Simulation summary

The Al-Mn pair (AlGa–MnGa) in GaN (charge 0, spin 2, about Cs symmetry, nucleus: Ga with 4 N at 1.94 to 1.97 Å, 3.15 Å from the atom with the most spin, mean of 2 alike) was studied in PBEsol on HSE06 geometries, where its e²qQ/h for ⁶⁹Ga equals 5.27 MHz and its spin density integrated over the atom's Voronoi cell equals 0.007 electrons.